Calculated properties

SnSi11 (C222), +1.6% biaxial strain in the (001) plane / AM05 / N(E) within ~0.4 eV of EF 0.369 states/eV per atom
Hf5TiN6 (P4/mmm) / SCAN / N(E) within ~0.4 eV of EF 0.322 states/eV per atom
LiZn13 (#226) / PBEsol / N(E) within ~0.4 eV of EF 0.155 states/eV per atom
ReMoSe4 (#164) / LDA (VWN) / N(E) within ~0.4 eV of EF 0.464 states/eV per atom
HfV5N6 (#187) / PBE / N(E) within ~0.4 eV of EF 0.410 states/eV per atom
RhAl5 (R-3c) / r2SCAN / N(E) within ~0.4 eV of EF 0.403 states/eV per atom
La3TiAl2O9 (P4/mmm), +3% biaxial strain in the (001) plane, other dimensions held / PBEsol / N(E) within ~0.4 eV of EF 0.217 states/eV per atom / spin polarisation in the vicinity of the Fermi level 30.21 % / maximum spin magnetic moment on a single atom 0.419 μ_B / E_strain 26.65 meV/atom / average of the two in-plane principal stresses (tension taken as positive) 12.15 GPa
B2NAs (#156), pressure: 2 GPa / LDA / N(E) within ~0.4 eV of EF 0.167 states/eV per atom